Calculated properties

Calculations on a Hf atom (bonded to 4 Br, and to 2 O of the surface) of intact adsorbed HfBr4 on amorphous HfO2 with 6.7 OH per nm² (coverage 0.84 per nm²) with r2SCAN+rVV10 (remark: one small patch, and a learned potential made the glass) yield a Hf-Br bond length (min) of 2.52 Å, a maximum Hf–Br bond length of 2.66 Å, a shortest Hf–O bond length to the surface of 2.13 Å, a longest Hf–O bond length to the surface of 2.14 Å and a height above the topmost non-hydrogen atom of the adsorbate-free surface of 0.5 Å.